VWSi2 (Ibam) | r²SCAN | net magnetic moment 0.00 μB per atom